Task: estimate the r2SCAN result for tetragonal MnRuSi2 (manganese ruthenium silicide) (#123).
Answer: magnetisation μ_0M 0.14 T and spin polarization at the Fermi level -54 %

Task: estimate the r2SCAN result for triclinic C10H13ClN6O3 (#2).
Answer: r2SCAN band gap without spin-orbit coupling 3.37 eV

Q: What does r2SCAN give for tetragonal NbRu2Ir intermetallic (#123)?
A: The calculated E_g (with SOC) is 0.00 eV.

Task: estimate the r2SCAN+U result for quadruple perovskite SrCu3Fe4O12.
Answer: modulus of the oxygen nuclear quadrupole coupling e²Qq/h 6.69 MHz and highest NQR transition frequency for O 1.95 MHz

Q: What does r2SCAN give for rhombohedral Sc3HfAl8 intermetallic (#160)?
A: The bulk elastic modulus is 103 GPa.

Q: What does r2SCAN give for triclinic Ca(HSeO3)2·H2O (#2)?
A: The B/G is 1.69, the longitudinal sound velocity v_L is 4.29 km/s, the transverse elastic wave velocity v_t is 2.47 km/s, the Debye sound velocity v_D is 2.74 km/s, the Debye temp. is 359 K and the minimum lattice thermal conductivity κ_min is 0.99 W/mK.

Q: What does r2SCAN give for tetragonal SrAg2Zn2 intermetallic (#139)?
A: The colour parameter L* is 91, the CIELAB a* (+ red, − green) is -3, the CIE b* is 0.00 and the colour coordinate C* (CIELAB) is 3.

Task: estimate the r2SCAN+U+rVV10 shifted to the HSE06 gap result for orthorhombic RbTl2VCl5 (rubidium thallium vanadium chloride) (#71).
Answer: direct absorption edge (α = 1 μm⁻¹) 3.59 eV, calculated absorption onset relative to the band gap 0.11 eV, direct absorption edge (α = 10 μm⁻¹) 5.54 eV, 589 nm absorption coefficient due to k-conserving transitions 0.00 per μm and theoretical maximum power conversion efficiency of a 0.5 μm thick solar cell from direct absorption 0.9 %

Task: estimate the r2SCAN result for monoclinic SrAg3Al3 intermetallic (#11).
Answer: cell volume per atom 21 Å3/atom

Task: estimate the r2SCAN+U result for rhombohedral SrLa3Mn3CrO12 (#146).
Answer: electric field gradient V_zz at Sr 3.95 ×10²¹ V/m², electric field gradient asymmetry η at the strontium nucleus 0.00, modulus of the strontium nuclear quadrupole coupling e²Qq/h 29.1 MHz, highest NQR transition frequency for Sr 4.85 MHz, electric field gradient V_zz at Cr 0.52 ×10²¹ V/m² and electric field gradient asymmetry η at the chromium nucleus 0.00

Q: What does r2SCAN+rVV10 shifted to the HSE06 gap give for TlDyTe2 (R-3m) (remark: 4f levels left out)?
A: The calculated absorption onset relative to the band gap is 1.50 eV, the direct absorption edge (α = 10 μm⁻¹) is 2.95 eV, the 589 nm absorption coefficient due to k-conserving transitions is 0.018 per μm and the theoretical maximum power conversion efficiency of a 0.5 μm thick solar cell from direct absorption is 4.2 %.

Q: What does r2SCAN give for praseodymium stannate pyrochlore?
A: The average Bader volume per Pr atom is 16.9 Å^3, the average Bader volume per Sn atom is 10.2 Å^3 and the average Bader volume per O atom is 14.0 Å^3.